{"compound": "Al5Cu6", "space_group": "#65", "method": "r2SCAN", "mean Bader basin volume (Cu) [Å³]": 17.9, "mean Bader basin volume (Al) [Å³]": 8.1}
{"compound": "IrNi4Co3", "space_group": "#12", "method": "r2SCAN", "energy of formation [eV/atom]": 0.03}
{"compound": "ScCe3Rb4S8", "space_group": "#166", "method": "r2SCAN+rVV10", "nearest neighbours (Sc–S) [Å]": 2.68, "nearest neighbours (Ce–S) [Å]": 2.84, "nearest neighbours (Rb–S) [Å]": 3.29}
{"compound": "CoMoP", "space_group": "#189", "method": "r2SCAN", "volume [Å³/atom]": 12.0}
{"compound": "CH8BLiN2O", "space_group": "#15", "method": "r2SCAN+rVV10", "nearest neighbours (N–H) [Å]": 1.01, "nearest neighbours (B–H) [Å]": 1.21, "nearest neighbours (C–O) [Å]": 1.26, "nearest neighbours (Li–O) [Å]": 1.91}
{"compound": "RhTlF6", "space_group": "#12", "method": "r2SCAN+rVV10", "electrons per atom (filled shells, F 2p)": 5.5, "band centre from the valence band top (filled shells, F 2p) [eV]": -4.27}
{"compound": "CsRbCo2Cl8", "space_group": "P-1", "method": "r2SCAN+U+rVV10", "energy above hull [meV/atom]": 82, "density [g/cm³]": 2.81}
{"compound": "ScIr2Si", "space_group": "Cmcm", "method": "r2SCAN", "resistivity times mean free path along worst axis [×10⁻¹⁶ Ω m²]": 22.4}